Relaxed structures from a DFT study of C on Si's site next to Mg on Si's site in SiO2 (P3221)

They can include metastable forms and reference structures, such as a clean host or a free molecule. Learned potentials proposed many of the starting structures, and made any amorphous part.

A periodic cell (CMgO96Si46), relaxed in HSE06:
144
Lattice="-12.4556 4.3147 0 -2.4911 -12.9442 0 7.4733 4.3147 10.9336" pbc="T T T"
O -11.991 -6.445 0.031
Si -3.673 -6.128 0.007
Si -11.234 -2.021 0.024
Si -1.203 -1.963 0.038
Si -8.61 2.211 0.072
O -4.803 -10.35 0.704
O -7.278 -6.125 0.677
O -4.788 -1.808 0.715
O -12.203 2.561 0.689
O -2.322 -5.934 0.828
O -9.836 -1.724 0.764
O -7.215 2.428 0.819
O -4.788 -6.881 0.887
O -7.321 -2.484 1.022
O -9.706 -6.999 1.089
O -12.335 -2.512 1.102
O -4.732 1.706 1.084
O -9.741 1.829 1.145
O -2.35 -10.965 1.17
O -2.248 -2.362 1.184
Si -11.224 -6.697 1.552
Si -6.157 -6.606 1.728
Si -8.711 -2.242 1.799
Si -3.708 -2.224 1.833
Si -11.179 2.063 1.831
Si -3.739 -10.819 1.865
Si -1.26 -6.543 1.893
Si -6.097 1.982 1.886
O -11.829 -7.94 2.345
O -9.18 -3.641 2.445
O -6.616 -7.941 2.497
O -11.146 -5.386 2.533
O -4.098 -3.653 2.458
O 0.798 -3.64 2.487
O -1.839 0.752 2.505
O -1.86 -7.865 2.577
O -6.566 0.634 2.636
O -5.94 -5.451 2.827
O -8.516 -1.118 2.938
O -1.024 -5.44 3.037
O -3.641 -1.118 3.001
O 1.361 -1.133 2.989
O -5.922 3.165 2.973
O -3.738 -9.695 3.054
Si -10.167 -4.426 3.454
Si -5.062 -4.318 3.558
Si -2.636 -0.031 3.645
Si -10.14 4.333 3.582
Si -7.459 -8.676 3.663
Si -2.746 -8.616 3.708
Si -0.016 -4.364 3.68
Si -7.587 -0.038 3.692
O -6.025 -3.2 4.194
O -10.99 -3.345 4.331
O -8.526 1.104 4.339
O 1.452 1.123 4.358
O -8.334 -7.643 4.527
O -3.669 -7.548 4.506
O -9.258 -5.262 4.494
O -0.89 -3.282 4.479
O -3.556 0.962 4.512
O -1.57 -0.743 4.623
O -9.092 3.659 4.614
O 1.008 -5.099 4.68
O -4.153 -4.968 4.713
O -3.971 3.551 4.701
O -1.733 -9.315 4.761
O -6.748 -0.76 4.861
Si 1.388 -6.473 5.448
Si -6.241 -2.181 5.433
Si -8.677 2.31 5.396
Si -8.668 -6.388 5.483
Si -3.729 -6.295 5.517
Si -1.128 -2.035 5.462
Si -3.63 2.211 5.51
Si 1.293 2.286 5.464
O -7.264 2.572 6.132
O -2.276 -6.066 6.16
O -4.843 -1.926 6.195
O 2.715 2.58 6.169
O -7.339 -5.912 6.298
O -9.712 -1.883 6.274
O 0.216 -1.689 6.276
O -2.243 2.454 6.273
O -7.31 -2.83 6.429
O 0.208 -6.872 6.48
O -2.278 -2.432 6.512
O 2.705 -2.401 6.523
O 0.266 1.786 6.605
O -4.781 1.87 6.598
O -7.279 6.127 6.583
O -4.808 -6.524 6.701
Si -1.176 -6.558 7.227
Si -8.629 -2.52 7.338
Si -3.668 -2.166 7.257
Si 1.322 -2.218 7.319
Si 3.748 2.045 7.289
Si -6.176 2.273 7.256
Si -6.217 -6.229 7.426
Si -1.129 2.046 7.358
O -9.309 -3.949 7.762
O 3.237 0.638 7.901
O -1.683 -7.891 7.976
O 0.897 -3.628 7.972
O -3.953 -3.48 8.145
O -1.557 0.711 8.139
O -6.632 0.967 8.184
O -4.124 5.376 8.232
O -1.011 -5.393 8.322
O -3.583 -0.905 8.251
O -6.002 3.508 8.252
O -1.01 3.239 8.431
O -6.022 -5.011 8.527
O 1.468 -1.151 8.525
O 3.826 3.067 8.541
O -8.241 -1.747 8.652
Si 2.316 -8.701 9.067
Si -0.082 -4.314 9.058
Si -2.631 0.041 9.135
Si 2.328 0.077 9.108
Si -0.086 4.358 9.116
Si -5.101 4.494 9.155
Si -4.844 -4.169 9.265
C -7.221 0.892 9.344
O 4.22 -2.614 9.52
O 1.458 -7.514 9.745
O -1.031 -3.191 9.719
O 1.37 1.214 9.718
O -3.563 1.148 9.841
O -1.056 5.404 9.858
O -6.138 5.452 9.914
O 0.764 -5.028 10.222
O -6.841 0.122 10.209
O -4.243 3.644 10.217
O 0.872 3.717 10.24
O 5.823 3.692 10.205
O -3.966 -5.032 10.264
O -5.493 -2.973 10.304
Mg -7.247 -1.819 10.288
O -1.819 -0.761 10.273
O 3.245 -0.435 10.346
Si 1.296 -6.391 10.902
Si -1.214 -2.115 10.898
Si 1.275 2.31 10.903

A periodic cell (CMgO96Si46, charge -1, net moment 1 μB), relaxed in HSE06:
144
Lattice="-12.4556 4.3147 0 -2.4911 -12.9442 0 7.4733 4.3147 10.9336" pbc="T T T"
Si -11.155 -2.019 0.007
Si -1.242 -2.034 0.038
Si -8.629 2.186 0.042
O -4.607 -10.462 0.343
C -13.235 -7.035 0.3
O -11.994 -6.609 0.421
O -2.221 -6.18 0.631
O -7.164 -6.074 0.662
O -4.76 -1.806 0.73
O -9.739 -1.735 0.724
O -7.199 2.432 0.724
O -12.235 2.514 0.688
O -12.205 -2.524 1.118
O -7.262 -2.526 1.086
O -9.739 1.811 1.147
O -4.649 1.794 1.107
O -1.607 -11.192 1.167
O -9.571 -6.9 1.174
O -4.708 -6.788 1.154
O -2.287 -2.536 1.157
Mg -3.545 -11.055 1.774
Si -11.032 -6.688 1.789
Si -6.151 -6.575 1.824
Si -1.192 -6.588 1.812
Si -8.662 -2.225 1.82
Si -6.066 2.011 1.808
Si -11.175 2.103 1.829
Si -3.719 -2.309 1.866
O -4.234 -3.731 2.444
O -6.661 -7.953 2.465
O -9.164 -3.579 2.533
O -1.658 0.25 2.462
O -6.557 0.654 2.54
O -11.522 -7.968 2.603
O -1.66 -7.89 2.596
O 0.813 -3.547 2.587
O -11.064 -5.372 2.71
O -1.074 -5.349 2.846
O -8.486 -1.074 2.934
O 1.431 -1.011 2.892
O -5.996 3.176 2.928
O -6.089 -5.465 2.996
O -3.488 -9.773 3.133
O -3.667 -1.296 3.109
Si -7.522 -8.679 3.615
Si -10.134 -4.346 3.564
Si -5.136 -4.33 3.637
Si -0.137 -4.315 3.639
Si -2.606 -0.15 3.626
Si -7.535 0.016 3.646
Si -2.618 -8.63 3.703
Si -10.094 4.36 3.662
O -11.092 -3.31 4.332
O -6.059 -3.192 4.315
O -3.526 1.028 4.296
O -8.471 1.148 4.316
O 1.466 1.21 4.299
O -8.446 -7.593 4.369
O -3.536 -7.461 4.385
O -1.073 -3.276 4.428
O -9.227 -5.126 4.645
O 0.818 -5.083 4.69
O -4.07 3.578 4.704
O -4.197 -4.952 4.789
O -6.662 -0.685 4.807
O -9.235 3.627 4.807
O -1.591 -9.176 4.871
O -1.793 -0.774 4.907
Si -8.659 -6.412 5.435
Si 1.267 -6.44 5.427
Si -3.639 2.184 5.394
Si -3.695 -6.321 5.482
Si -6.169 -2.068 5.468
Si -1.221 -2.115 5.542
Si -8.667 2.272 5.457
Si 1.323 2.339 5.453
O -9.743 -1.899 6.101
O -7.274 -6.038 6.183
O -2.282 -6.042 6.198
O -4.747 -1.841 6.189
O 0.226 -1.83 6.204
O -2.266 2.42 6.199
O 2.766 2.507 6.156
O -7.256 2.601 6.156
O -4.772 1.795 6.496
O 0.203 -6.829 6.57
O -4.773 -6.746 6.617
O 2.737 -2.567 6.565
O -7.243 -2.545 6.579
O 0.272 1.803 6.562
O -7.222 6.054 6.555
O -2.253 -2.618 6.688
Si -6.158 2.117 7.233
Si -6.201 -6.489 7.305
Si -1.211 -6.544 7.287
Si -8.682 -2.271 7.259
Si 1.322 -2.289 7.292
Si -3.676 -2.227 7.327
Si -1.148 2.03 7.279
Si 3.819 2.032 7.271
O -6.701 0.77 7.943
O -1.702 -7.898 8.003
O 3.319 -7.913 8.038
O 0.851 -3.657 7.989
O 3.321 0.674 7.982
O -4.182 5.107 8.042
O -4.211 -3.508 8.143
O -1.55 0.68 8.068
O 3.874 -5.342 8.28
O -1.089 -5.377 8.386
O -6.067 -5.323 8.428
O 1.477 -1.134 8.408
O -3.527 -1.004 8.362
O -1.044 3.215 8.371
O 3.972 3.184 8.375
O -5.994 3.256 8.361
Si -7.696 0.088 9.011
Si 2.333 -8.611 9.121
Si -0.12 -4.312 9.102
Si -2.571 0.036 9.131
Si 2.395 -0.01 9.108
Si -0.111 4.297 9.105
Si -5.117 4.367 9.129
Si -5.062 -4.339 9.196
O 1.284 -7.556 9.716
O 3.804 -3.174 9.757
O -1.033 -3.149 9.76
O 1.446 1.084 9.812
O -3.504 1.163 9.804
O -6.087 5.43 9.847
O -1.076 5.338 9.868
O -6.031 -3.347 10.115
O -6.608 -0.523 10.099
O -4.093 -5.082 10.228
O 0.734 -5.016 10.24
O 3.336 -0.667 10.239
O 0.842 3.596 10.197
O -4.187 3.657 10.242
O -1.731 -0.694 10.303
O 5.74 3.631 10.252
Si 1.386 -6.377 10.861
Si 3.792 -2.052 10.925
Si -1.124 -2.049 10.927
Si 1.312 2.243 10.928

A periodic cell (CMgO96Si46, charge -2), relaxed in HSE06:
144
Lattice="-12.4556 4.3147 0 -2.4911 -12.9442 0 7.4733 4.3147 10.9336" pbc="T T T"
Si -8.79 -6.38 0.006
Si -3.719 -6.381 0.001
C -13.772 -6.236 0.039
Si -8.648 2.32 0.061
O -4.659 -10.367 0.619
O -12.478 -5.981 0.599
O -9.75 -1.813 0.671
O -4.747 -1.798 0.7
O -12.172 2.411 0.726
O -7.135 2.399 0.681
O -7.423 -6.123 0.828
O -2.357 -6.11 0.812
O -9.977 -6.77 1.009
O -4.884 -6.842 1.018
O -2.24 -2.56 1.06
O -7.25 -2.53 1.099
O -12.272 -2.433 1.091
O -4.628 1.766 1.133
O -2.101 -10.984 1.166
O -9.626 1.686 1.225
Si -11.413 -6.479 1.697
Si -3.579 -10.77 1.751
Si -6.243 -6.553 1.833
Si -8.682 -2.256 1.79
Si -3.634 -2.229 1.791
Si -11.07 2.007 1.839
Si -6.086 1.985 1.799
Si -1.212 -6.532 1.863
O -11.789 -7.798 2.546
O -9.173 -3.605 2.511
O -6.561 0.628 2.534
O -1.592 0.815 2.474
O -6.647 -7.908 2.604
O -1.632 -7.867 2.645
O -4.135 -3.544 2.572
O -11.563 0.658 2.58
O -11.178 -5.283 2.789
O -3.443 -1.015 2.834
O -3.579 -9.615 2.886
O -6.014 -5.355 2.882
O -8.543 -1.081 2.882
O -5.978 3.148 2.912
O -1.05 -5.361 2.959
O 1.46 -1.131 2.953
Si -10.16 -4.319 3.574
Si -7.589 -0.004 3.604
Si -2.519 0.082 3.57
Si -7.605 -8.668 3.655
Si -2.623 -8.597 3.684
Si -5.085 -4.284 3.65
Si -0.083 -4.298 3.68
Si -10.096 4.316 3.659
O -8.643 -7.633 4.312
O -8.523 1.12 4.284
O -3.487 1.127 4.331
O -3.568 -7.543 4.442
O -10.993 -3.196 4.379
O -6.043 -3.208 4.366
O -1.002 -3.166 4.352
O 1.401 1.006 4.483
O -9.25 -5.118 4.635
O -4.155 -5.022 4.728
O -1.56 -0.624 4.653
O -9.077 3.622 4.724
O -1.707 -9.384 4.754
O 0.816 -5.011 4.818
O -6.728 -0.705 4.757
O -4.205 3.598 4.796
Si -8.709 -6.433 5.392
Si -1.163 -1.977 5.432
Si -8.656 2.235 5.442
Si -3.738 -6.354 5.535
Si 1.311 -6.377 5.517
Si -6.154 -2.03 5.472
Si -3.691 2.239 5.486
Si 1.274 2.233 5.514
O -7.262 -6.184 6.011
O -4.72 -1.644 6.063
O -2.288 -6.108 6.203
O 0.249 -1.728 6.173
O -7.261 2.37 6.235
O -2.279 2.54 6.198
O 2.7 2.54 6.204
O -9.74 -1.789 6.263
O 2.689 -2.532 6.524
O -2.251 -2.375 6.517
O 0.207 -6.858 6.59
O -4.823 -6.781 6.626
O -7.218 -2.483 6.597
O -4.759 1.723 6.585
O -7.265 6.096 6.551
O 0.214 1.833 6.657
Si -3.723 -2.259 7.218
Si -6.305 -6.572 7.297
Si -1.214 -6.571 7.304
Si -8.619 -2.257 7.345
Si 1.295 -2.245 7.277
Si -1.223 2.1 7.334
Si 3.796 2.066 7.29
Si -6.168 1.932 7.35
O -4.235 -3.61 7.764
O -4.281 4.868 7.789
O -1.687 -7.933 8.021
O -9.105 -3.651 7.985
O 0.79 -3.591 8
O -1.706 0.738 8.023
O 3.313 0.699 7.992
O -6.567 0.571 8.127
O -3.578 -1.077 8.341
O -1.042 -5.414 8.407
O 1.468 -1.106 8.406
O 3.971 3.201 8.418
O -1.098 3.259 8.442
O -6.42 -5.569 8.474
O 3.972 -5.457 8.503
O -6.07 3.107 8.451
Si -5.102 4.27 9.028
Si 2.447 -8.657 9.12
Si -0.125 -4.312 9.124
Si -2.662 -0.014 9.085
Si 2.387 0.007 9.113
Mg -5.315 -4.201 9.211
Si -0.155 4.363 9.15
Si -7.538 -0.077 9.267
O 1.505 -7.548 9.816
O 3.961 -3.192 9.806
O -3.6 1.067 9.832
O 1.442 1.107 9.812
O -6.022 5.363 9.782
O -1.07 5.462 9.849
O -1.054 -3.237 9.866
O -6.316 -2.739 10.004
O -4.121 3.62 10.14
O 0.833 -5.029 10.208
O -1.684 -0.7 10.173
O 3.319 -0.679 10.232
O 0.802 3.625 10.233
O 5.851 3.585 10.241
O -4.168 -4.925 10.529
O -6.787 -0.62 10.601
Si 1.374 -6.374 10.912
Si 6.353 2.204 10.904
Si -3.707 2.265 10.899
Si 1.299 2.266 10.929

A periodic cell (CMgO96Si46), relaxed in DD-r2SCAN (41.7% exact exchange):
144
Lattice="-12.2604 4.2471 0 -2.4521 -12.7414 0 7.3562 4.2471 10.7833" pbc="T T T"
O -11.827 -6.347 0.008
Si -11.048 -1.962 0.015
Si -1.172 -1.9 0.029
Si -8.465 2.195 0.069
O -4.62 -10.229 0.62
O -4.669 -1.759 0.646
O -11.966 2.516 0.638
O -7.161 -6.029 0.657
O -9.631 -1.696 0.701
O -7.04 2.381 0.743
O -2.247 -5.838 0.768
O -4.691 -6.774 0.892
O -7.155 -2.46 1.049
O -9.581 -6.867 1.094
O -12.099 -2.469 1.119
O -4.579 1.703 1.111
O -2.238 -10.806 1.242
O -2.174 -2.316 1.193
O -9.537 1.791 1.179
Si -11.102 -6.598 1.523
Si -6.065 -6.531 1.704
Si -8.564 -2.234 1.768
Si -3.645 -2.203 1.789
Si -5.978 1.926 1.847
Si -10.993 2.003 1.803
Si -3.651 -10.683 1.863
Si -1.236 -6.458 1.858
O -11.688 -7.849 2.293
O -6.53 -7.878 2.418
O -9.075 -3.624 2.365
O -4.079 -3.627 2.364
O 0.76 -3.628 2.413
O -1.825 0.694 2.447
O -1.866 -7.772 2.498
O -11.052 -5.309 2.514
O -6.48 0.574 2.537
O -5.872 -5.419 2.834
O -8.41 -1.145 2.928
O -3.727 -9.565 3.035
O -1.046 -5.386 3.023
O 1.304 -1.158 2.979
O -3.617 -1.138 2.979
O -5.86 3.068 2.966
Si -10.077 -4.336 3.393
Si -5.015 -4.249 3.498
Si -10.026 4.259 3.539
Si -7.385 -8.536 3.605
Si -0.069 -4.278 3.623
Si -7.487 -0.042 3.625
Si -2.653 -0.018 3.596
Si -2.738 -8.474 3.651
O -5.976 -3.124 4.094
O -10.875 -3.207 4.207
O -8.408 1.118 4.228
O -0.948 -3.153 4.329
O 1.377 1.125 4.283
O -8.264 -7.454 4.371
O -3.636 -7.379 4.411
O -3.583 1.028 4.36
O -9.198 -5.113 4.483
O -8.983 3.63 4.586
O -1.738 -9.138 4.718
O 0.924 -4.943 4.683
O -4.099 -4.828 4.67
O -1.635 -0.658 4.65
O -3.972 3.57 4.709
O -6.648 -0.71 4.81
Si -6.123 -2.125 5.343
Si -8.53 2.281 5.317
Si -8.549 -6.255 5.389
Si 1.354 -6.33 5.37
Si -3.661 -6.155 5.44
Si -1.117 -1.971 5.385
Si -3.581 2.207 5.426
Si 1.276 2.272 5.391
O -4.694 -1.901 6.026
O -7.102 2.515 6.006
O 2.714 2.55 6.037
O -2.204 -5.953 6.052
O -9.525 -1.844 6.138
O 0.27 -1.666 6.11
O -2.158 2.397 6.106
O -7.202 -5.801 6.154
O 0.24 -6.772 6.437
O -7.136 -2.757 6.389
O -2.175 -2.413 6.495
O 2.71 -2.391 6.468
O -7.129 6.009 6.518
O -4.706 -6.401 6.632
O -4.655 1.829 6.562
O 0.31 1.777 6.569
Si -1.159 -6.484 7.138
Si -8.488 -2.475 7.23
Si -3.601 -2.167 7.15
Si 1.305 -2.212 7.198
Si -1.116 1.99 7.245
Si 3.697 1.997 7.177
Si -6.074 2.191 7.164
Si -6.132 -6.143 7.307
O -9.172 -3.896 7.626
O -1.71 -7.824 7.812
O 0.822 -3.604 7.816
O 3.151 0.604 7.751
O -3.946 -3.485 7.985
O -1.575 0.649 7.967
O -6.571 0.884 8.038
O -4.105 5.242 8.041
O -3.578 -0.941 8.168
O -5.955 3.385 8.199
O -1.021 -5.379 8.282
O -1.066 3.148 8.344
O -5.984 -4.972 8.442
O 1.408 -1.167 8.412
O 3.757 2.998 8.432
O -8.17 -1.718 8.559
Si 2.261 -8.554 8.928
Si -0.112 -4.254 8.946
Si -2.633 0.037 8.997
Si 2.258 0.066 8.962
Si -0.143 4.28 8.979
Si -5.059 4.421 9.021
Si -4.82 -4.107 9.14
C -7.132 0.836 9.202
O 4.122 -2.611 9.373
O 1.399 -7.365 9.567
O -1.054 -3.13 9.58
O 1.321 1.21 9.556
O -3.54 1.174 9.657
O -6.071 5.421 9.728
O -1.082 5.362 9.68
O 0.772 -4.9 10.11
O -5.447 -2.879 10.115
O -6.731 0.108 10.079
O -4.197 3.64 10.115
O 0.807 3.679 10.115
O 5.717 3.69 10.087
O -3.946 -4.911 10.174
Mg -7.214 -1.798 10.204
O -1.819 -0.714 10.15
O 3.181 -0.425 10.187
Si 1.315 -6.269 10.74
Si 1.261 2.287 10.744
Si -1.219 -2.063 10.757
Si 3.748 -1.786 10.772

A periodic cell (CMgO96Si46, charge -1, net moment 1 μB), relaxed in DD-r2SCAN (41.7% exact exchange):
144
Lattice="-12.2604 4.2471 0 -2.4521 -12.7414 0 7.3562 4.2471 10.7833" pbc="T T T"
Si -8.461 -6.239 -0.001
Si -10.967 -1.967 0.011
Si -6.048 -2.009 0
Si -1.204 -1.974 0.046
Si -8.481 2.18 0.046
O -4.493 -10.246 0.315
C -13.03 -6.904 0.282
O -11.807 -6.467 0.413
O -2.152 -6.061 0.6
O -7.024 -5.981 0.637
O -4.632 -1.769 0.687
O -9.539 -1.714 0.685
O -7.04 2.399 0.681
O -11.997 2.495 0.657
O -11.978 -2.485 1.136
O -7.095 -2.488 1.114
O -4.524 1.784 1.128
O -1.576 -11.063 1.165
O -9.408 -6.786 1.18
O -4.599 -6.68 1.173
O -2.203 -2.508 1.175
O -9.542 1.774 1.169
Mg -3.484 -10.892 1.747
Si -10.867 -6.602 1.774
Si -6.045 -6.49 1.808
Si -1.17 -6.514 1.789
Si -3.641 -2.286 1.843
Si -8.508 -2.214 1.801
Si -10.987 2.039 1.809
Si -5.953 1.964 1.787
O -6.572 -7.861 2.418
O -4.183 -3.696 2.389
O -1.657 0.216 2.388
O -11.372 -7.897 2.528
O -1.677 -7.83 2.499
O -9.035 -3.567 2.466
O 0.769 -3.557 2.49
O -6.468 0.607 2.472
O -10.916 -5.331 2.732
O -1.084 -5.333 2.873
O -8.374 -1.094 2.934
O 1.392 -1.067 2.923
O -5.925 3.092 2.928
O -6.012 -5.405 2.988
O -3.479 -9.668 3.146
O -3.623 -1.298 3.093
Si -9.999 -4.272 3.528
Si -7.435 -8.538 3.579
Si -2.609 -8.507 3.648
Si -5.074 -4.257 3.591
Si -0.162 -4.251 3.589
Si -2.585 -0.134 3.57
Si -7.436 0.017 3.598
Si -9.953 4.276 3.625
O -10.939 -3.198 4.237
O -5.985 -3.108 4.233
O -3.492 1.056 4.201
O -8.357 1.165 4.227
O 1.429 1.211 4.222
O -8.356 -7.43 4.278
O -3.499 -7.311 4.287
O -1.08 -3.167 4.312
O -9.102 -4.99 4.641
O 0.784 -4.943 4.681
O -4.043 3.564 4.697
O -1.579 -9.005 4.815
O -4.141 -4.836 4.755
O -6.571 -0.633 4.777
O -9.083 3.611 4.788
O -1.769 -0.703 4.858
Si -3.564 2.172 5.328
Si -8.509 -6.282 5.373
Si 1.267 -6.302 5.36
Si -3.612 -6.2 5.404
Si -6.053 -2.011 5.398
Si -1.18 -2.043 5.45
Si -8.507 2.252 5.393
Si 1.324 2.322 5.378
O -9.536 -1.854 5.983
O 2.779 2.481 6.03
O -7.101 -5.945 6.061
O -2.183 -5.947 6.069
O -4.622 -1.801 6.072
O 0.276 -1.789 6.069
O -2.174 2.394 6.078
O -7.084 2.538 6.053
O 0.261 -6.719 6.529
O -7.077 -2.502 6.533
O 2.743 -2.527 6.516
O -4.636 1.748 6.461
O 0.324 1.786 6.515
O -7.054 5.977 6.526
O -4.637 -6.638 6.566
O -2.163 -2.56 6.614
Si -1.171 -6.463 7.191
Si -6.078 -6.411 7.205
Si -8.528 -2.252 7.163
Si 1.313 -2.267 7.189
Si -3.595 -2.213 7.223
Si -6.034 2.046 7.156
Si -1.111 1.98 7.184
Si 3.771 1.993 7.179
O 0.8 -3.627 7.842
O 3.247 0.634 7.837
O -6.591 0.707 7.838
O -1.69 -7.818 7.854
O 3.241 -7.829 7.888
O -1.546 0.627 7.919
O -4.125 4.982 7.892
O -4.148 -3.511 7.973
O 3.798 -5.295 8.212
O -1.1 -5.332 8.316
O 1.425 -1.142 8.325
O -3.491 -1.038 8.298
O -1.046 3.123 8.306
O 3.864 3.111 8.309
O -5.916 3.165 8.294
O -5.99 -5.281 8.351
Si -7.595 0.08 8.912
Si 2.271 -8.469 9.002
Si -0.151 -4.236 8.98
Si -2.552 0.036 9.009
Si 2.33 0 8.982
Si -0.131 4.237 8.984
Si -5.05 4.3 9.008
Si -5 -4.265 9.066
O 1.26 -7.379 9.568
O -1.05 -3.059 9.599
O 3.727 -3.082 9.602
O 1.399 1.119 9.64
O -3.472 1.182 9.636
O -1.081 5.312 9.688
O -5.998 5.39 9.682
O -5.94 -3.222 9.927
O -6.54 -0.481 10.048
O -4.055 -4.947 10.143
O 0.708 -4.879 10.137
O 3.257 -0.611 10.132
O -4.13 3.643 10.143
O 0.806 3.595 10.109
O 5.631 3.614 10.145
O -1.715 -0.635 10.202
Si 1.385 -6.229 10.72
Si 3.74 -1.989 10.781

A periodic cell (CMgO96Si46, charge -2), relaxed in DD-r2SCAN (41.7% exact exchange):
144
Lattice="-12.2604 4.2471 0 -2.4521 -12.7414 0 7.3562 4.2471 10.7833" pbc="T T T"
Si -8.636 -6.251 -0.001
Si -3.632 -6.258 0.004
C -13.547 -6.123 0.043
Si -6.066 -1.993 -0.001
Si -8.494 2.318 0.058
O -12.243 -5.908 0.542
O -4.55 -10.204 0.587
O -9.543 -1.786 0.626
O -6.979 2.372 0.639
O -4.627 -1.756 0.651
O -11.939 2.377 0.684
O -7.243 -6.026 0.757
O -2.251 -5.993 0.754
O -9.773 -6.648 1.039
O -4.737 -6.733 1.061
O -7.085 -2.492 1.13
O -2.16 -2.522 1.083
O -12.019 -2.409 1.123
O -2.028 -10.786 1.184
O -9.432 1.67 1.23
O -4.518 1.739 1.162
Si -3.513 -10.624 1.734
Si -11.226 -6.4 1.673
Si -6.127 -6.477 1.805
Si -1.17 -6.451 1.839
Si -8.53 -2.249 1.771
Si -3.567 -2.215 1.766
Si -5.985 1.932 1.782
Si -10.882 1.956 1.813
O -9.052 -3.6 2.437
O -1.575 0.75 2.405
O -6.573 -7.837 2.512
O -11.618 -7.72 2.484
O -4.107 -3.534 2.485
O -11.394 0.605 2.508
O -6.491 0.574 2.464
O -1.644 -7.783 2.566
O -11.045 -5.234 2.789
O -3.412 -1.042 2.843
O -3.55 -9.517 2.897
O -5.957 -5.32 2.893
O -8.433 -1.115 2.895
O -5.922 3.054 2.923
O -1.047 -5.32 2.964
O 1.416 -1.153 2.95
Si -10.034 -4.248 3.526
Si -2.502 0.081 3.525
Si -7.515 -8.532 3.604
Si -2.615 -8.459 3.639
Si -5.039 -4.216 3.598
Si -0.102 -4.224 3.631
Si -7.496 -0.008 3.564
Si -9.965 4.247 3.617
O -8.52 -7.46 4.218
O -1.012 -3.068 4.242
O -8.415 1.134 4.201
O -3.454 1.159 4.228
O -3.547 -7.378 4.346
O -10.85 -3.087 4.269
O -5.978 -3.112 4.267
O 1.345 1.033 4.386
O -9.142 -4.989 4.625
O -1.566 -0.567 4.646
O -1.704 -9.184 4.739
O -4.112 -4.89 4.7
O -6.634 -0.645 4.739
O -8.96 3.6 4.705
O 0.781 -4.875 4.801
O -4.16 3.588 4.764
Si -8.562 -6.303 5.327
Si 1.3 -6.247 5.44
Si -6.044 -1.976 5.402
Si -1.134 -1.928 5.363
Si -8.506 2.217 5.377
Si -3.614 2.235 5.406
Si 1.265 2.227 5.444
Si -3.673 -6.223 5.464
O -7.112 -6.071 5.915
O -4.599 -1.633 5.955
O -2.212 -6.008 6.087
O -9.544 -1.755 6.14
O 0.294 -1.71 6.051
O -7.094 2.335 6.115
O -2.188 2.516 6.069
O 2.707 2.503 6.079
O 0.245 -6.756 6.531
O 2.698 -2.499 6.487
O -7.061 -2.446 6.545
O -2.167 -2.36 6.474
O -4.627 1.697 6.528
O -7.104 5.992 6.503
O -4.71 -6.669 6.576
O 0.261 1.811 6.615
Si -3.648 -2.262 7.124
Si -6.195 -6.479 7.208
Si -1.186 -6.497 7.205
Si -8.474 -2.238 7.246
Si 1.285 -2.239 7.183
Si -6.047 1.883 7.25
Si 3.748 2.01 7.192
Si -1.193 2.051 7.233
O -4.185 -3.609 7.624
O -4.221 4.767 7.667
O -8.992 -3.623 7.846
O 3.229 0.647 7.844
O -1.691 -7.858 7.869
O 0.755 -3.585 7.858
O -1.712 0.685 7.855
O -6.469 0.525 7.987
O -1.047 -5.384 8.339
O -3.543 -1.115 8.269
O 1.409 -1.13 8.332
O 3.881 3.114 8.34
O -6.347 -5.512 8.397
O 3.883 -5.396 8.415
O -5.983 3.028 8.365
O -1.118 3.168 8.372
Si -5.041 4.21 8.911
Si 2.378 -8.518 8.999
Si -0.154 -4.25 9.004
Si -2.649 -0.013 8.953
Si 2.318 0.004 8.988
Si -0.185 4.295 9.026
Mg -5.254 -4.132 9.094
Si -7.429 -0.081 9.14
O 1.394 1.126 9.649
O -5.961 5.314 9.615
O 1.449 -7.39 9.653
O -1.073 -3.145 9.684
O 3.897 -3.118 9.652
O -3.568 1.097 9.651
O -1.072 5.428 9.677
O -6.263 -2.688 9.857
O -4.078 3.609 10.049
O 0.794 -4.905 10.118
O -1.677 -0.636 10.065
O 3.245 -0.637 10.12
O 0.761 3.608 10.132
O 5.735 3.569 10.137
O -4.101 -4.793 10.421
O -6.67 -0.588 10.469
Si 1.357 -6.251 10.772
Si 6.266 2.192 10.753
Si -3.629 2.252 10.753
